{"formula": "C16H14CuN8", "sg": "P21/c", "xc": "r2SCAN+rVV10", "saturation magnetic polarisation Js [T]": 0.033}
{"formula": "tetragonal Li2AcInS4", "sg": "I-42m, No. 121", "xc": "r2SCAN meta-GGA", "3p orbital population per S atom (occupied states)": 4.9, "sulfur 3p band centre (filled states only, valence band top at zero) [eV]": -1.78}
{"formula": "triclinic LuMoO4Br", "sg": "P-1, No. 2", "xc": "r2SCAN shifted to the HSE06 gap", "index of refraction at 15° to the b-axis for a wavelength of 589 nm": 2.04, "index of refraction at 21° to the a-axis for a wavelength of 589 nm": 2.12, "refractive index approximately perpendicular to (001) at a wavelength of 589 nm": 2.16}
{"formula": "orthorhombic V3FeGa2", "sg": "Cmmm, No. 65", "xc": "r2SCAN meta-GGA", "average Bader charge of V [e]": 0.60, "average Bader charge of Fe [e]": -0.47, "average Bader charge of Ga [e]": -0.67}
{"formula": "monoclinic RbPb3Cl7", "sg": "C2/m, No. 12", "xc": "r2SCAN+rVV10", "electron effective mass m* [m0]": 0.57}
{"formula": "tetragonal BaZn2Sn2", "sg": "I4/mmm, No. 139", "xc": "r2SCAN meta-GGA", "C11 [GPa]": 71.1, "C12 [GPa]": 37.6, "C13 [GPa]": 37.4, "C33 [GPa]": 86.5, "C44 [GPa]": 32.4, "C66 [GPa]": 34.9}
{"formula": "orthorhombic ZrTi4Ni2", "sg": "Cmmm, No. 65", "xc": "r2SCAN meta-GGA", "plasma frequency ωp [eV]": 3.60, "rms Fermi velocity ⟨v_F²⟩^(1/2) [×10⁵ m/s]": 2.66, "bulk resistivity × electron mean free path [×10⁻¹⁶ Ω m²]": 10.9, "ωp,min [eV]": 2.49, "largest principal value of ωp [eV]": 4.11, "ρ × λ (best axis) [×10⁻¹⁶ Ω m²]": 7.96}
{"formula": "ScZrSn", "sg": "P4/nmm", "xc": "r2SCAN meta-GGA", "nearest-neighbour Sc–Sn distance [Å]": 3.01, "shortest Zr–Zr distance [Å]": 3.01}
{"formula": "cubic Tl3TeF", "sg": "Pm-3m, No. 221", "xc": "r2SCAN+rVV10", "average volume per atom [Å³/atom]": 28.7}
{"formula": "cubic Fr2PCl7", "sg": "Fm-3m, No. 225", "xc": "r2SCAN+rVV10", "average volume per atom [Å³/atom]": 29.0}
{"formula": "rhombohedral Ca5Al2", "sg": "R-3m, No. 166", "xc": "r2SCAN meta-GGA", "nearest-neighbour Ca–Al distance [Å]": 3.18, "shortest Ca–Ca distance [Å]": 3.49}
{"formula": "tetragonal Sc5GaSb2", "sg": "I4/mcm, No. 140", "xc": "r2SCAN meta-GGA", "average QTAIM atomic volume of Sc [Å3]": 14.0, "average QTAIM atomic volume of Ga [Å3]": 28.8, "average QTAIM atomic volume of Sb [Å3]": 38.8}
{"formula": "monoclinic ordered Rb1.5K0.5O", "sg": "C2/m, No. 12", "xc": "r2SCAN+rVV10", "electron effective mass m* [m0]": 0.38}
{"formula": "monoclinic Mg2Ni2Sn", "sg": "C2/c, No. 15", "xc": "r2SCAN meta-GGA", "imaginary part of the interband dielectric function at 3 eV": 13, "imaginary part of the interband dielectric function at 5 eV": 6.3}
{"formula": "hexagonal SrPd3Bi3", "sg": "P6_3/m, No. 176", "xc": "r2SCAN+rVV10", "electric field gradient Vzz at Sr [×10²¹ V/m²]": -0.07, "EFG asymmetry parameter η at the Sr site": 0.00, "Sr quadrupolar coupling constant CQ (absolute value) [MHz]": 0.552, "highest zero-field quadrupole resonance frequency of the Sr nuclei [MHz]": 0.092, "electric field gradient Vzz at Pd [×10²¹ V/m²]": 8.25, "EFG asymmetry parameter η at the Pd site": 0.66}
{"formula": "orthorhombic Ni(IO3)2·2H2O", "sg": "Pbca, No. 61", "xc": "r2SCAN+rVV10", "hole effective mass along b [m0]": 3.6, "hole effective mass along the a axis [m0]": 9.0}
{"formula": "monoclinic Y4GeAsS2", "sg": "P2/m, No. 10", "xc": "r2SCAN meta-GGA", "intensity reflection coefficient at 450 nm [%]": 30, "intensity reflection coefficient at 550 nm [%]": 30, "intensity reflection coefficient at 633 nm [%]": 31, "intensity reflection coefficient at 650 nm [%]": 31}
{"formula": "monoclinic Ca4O3F2", "sg": "C2/m, No. 12", "xc": "r2SCAN meta-GGA", "nearest-neighbour Ca–O distance [Å]": 2.28, "nearest-neighbour Ca–F distance [Å]": 2.33}
{"formula": "CuMg14AlO16", "sg": "Pmmm", "xc": "r2SCAN meta-GGA", "C44 [GPa]": 140, "C55 [GPa]": 144, "C66 [GPa]": 149}
{"formula": "orthorhombic calcium pyroniobate", "sg": "Cmc2_1, No. 36", "xc": "r2SCAN meta-GGA", "bulk modulus under hydrostatic loading [GPa]": 109}
{"formula": "monoclinic KCdSnBr5", "sg": "C2/c, No. 15", "xc": "r2SCAN+rVV10", "average volume per atom [Å³/atom]": 35.6}
{"formula": "rhombohedral V2CTe2", "sg": "R-3m, No. 166", "xc": "r2SCAN+rVV10", "position of the reflectivity dip [nm]": 530, "reflectivity at the dip [%]": 37}
{"formula": "HgZnS2", "sg": "Pna21", "xc": "r2SCAN meta-GGA", "average Bader charge of Hg [e]": 0.61, "average Bader charge of Zn [e]": 0.97, "average Bader charge of S [e]": -0.79}
{"formula": "rhombohedral Na3Pu3SnS8", "sg": "R-3m, No. 166", "xc": "r2SCAN meta-GGA", "3p orbital population per S atom (occupied states)": 4.7, "sulfur 3p band centre (filled states only, Fermi level at zero) [eV]": -2.98}
{"formula": "orthorhombic SrCuSn3", "sg": "Cmcm, No. 63", "xc": "r2SCAN meta-GGA", "E_form [eV per atom]": -0.36}
{"formula": "monoclinic Rb2Ag2USe4", "sg": "C2/m, No. 12", "xc": "r2SCAN+rVV10 shifted to the HSE06 gap", "refractive index approximately perpendicular to (001) at a wavelength of 589 nm": 2.36, "index of refraction at 7° to the a-axis for a wavelength of 589 nm": 2.64, "index of refraction for b-polarized light (589 nm)": 2.65}
{"formula": "monoclinic C14H11NO", "sg": "P2_1, No. 4", "xc": "r2SCAN+rVV10 shifted to the HSE06 gap", "refractive index (589 nm, 43° from c)": 1.70, "index of refraction at 44° to the a-axis for a wavelength of 589 nm": 1.94, "index of refraction for b-polarized light (589 nm)": 2.06}
{"formula": "orthorhombic La3Mg5", "sg": "Cmmm, No. 65", "xc": "r2SCAN meta-GGA", "C11 [GPa]": 43.2, "C12 [GPa]": 31.3, "C13 [GPa]": 29.0, "C22 [GPa]": 65.5, "C23 [GPa]": 5.4, "C33 [GPa]": 67.8}
{"formula": "Ca2HgO2Cl2", "sg": "C2/m", "xc": "HSE06 hybrid DFT", "calculated direct gap Eg^dir [eV]": 5.10, "calculated Eg^SOC [eV]": 4.91, "calculated SOC-corrected minimum direct gap [eV]": 5.09}
{"formula": "orthorhombic Ca2Pd2Pt", "sg": "Immm, No. 71", "xc": "r2SCAN meta-GGA", "average Bader charge of Ca [e]": 1.39, "average Bader charge of Pd [e]": -0.83, "average Bader charge of Pt [e]": -1.13}
{"formula": "rhombohedral Y2ZnTe", "sg": "R-3m, No. 166", "xc": "r2SCAN+rVV10", "4d orbital population per Y atom (occupied states)": 2.3, "yttrium 4d band centre (filled states only, Fermi level at zero) [eV]": -1.93, "3d orbital population per Zn atom (occupied states)": 9.9, "zinc 3d band centre (filled states only, Fermi level at zero) [eV]": -7.10, "5s orbital population per Te atom (occupied states)": 1.6, "tellurium 5s band centre (filled states only, Fermi level at zero) [eV]": -12.18}
{"formula": "hexagonal Mg3Rh3Zn2B", "sg": "P-62m, No. 189", "xc": "r2SCAN meta-GGA", "Rh 4d PDOS at EF (states/eV/Rh atom)": 0.28, "Zn 3d PDOS at EF (states/eV/Zn atom)": 0.004, "B 2p PDOS at EF (states/eV/B atom)": 0.18}